Calculations on a 2D sheet of ordered InSe0.5S0.5 [Cm] (1 monolayer) with PBE+D3(BJ) yield a computed band gap of 1.77 eV.